revTPSS gives Ni3GaGe4Si (Imm2) an atomic volume of 15 Å^3/atom.

r2SCAN gives ThGe (P63/mmc) a shear modulus of elasticity of 43 GPa and a Young's modulus of elasticity of 112 GPa.

r2SCAN+rVV10 predicts that NaNb6Ge6Sb6 (I4/mmm) has a net magnetic moment μ of 0.0 μ_B/atom.

r2SCAN predicts that the ScRhB2 (210) surface (Pnma) has a work function of 3.8 eV.

r2SCAN gives the (100) surface of TiW2O6 (P21/c) a specific surface energy of 1.6 J/m2.

r2SCAN predicts that Ga3RhO6 (Cm) has a ρ of 6.30 g/cm^3 and a cohesive energy of 4.88 eV/atom.

r2SCAN+rVV10 gives the (301) surface of HfRuTe4 (Pnma) a work function of 5.1 eV.

HSE06 predicts that ordered In0.25Al0.75N (Pmn2_1) has a calculated band gap Eg of 3.9 eV.

r2SCAN gives Sc5SiN5 (P4/mmm) a net magnetic moment μ of 0.0 μ_B/atom.

r2SCAN gives TaIO5 (Pm) an atomic volume of 15 Å^3/atom.

HSE06 gives Mn15FeV4N20 (P-4) a calculated band gap Eg of 0.0 eV.

r2SCAN predicts that AgAlCl4 (Cmmm) has a ρ of 3.35 g/cm^3, an E_hull (compound itself excluded from the hull) of 102 meV atom⁻¹ and a cohesive energy of 3.27 eV/atom.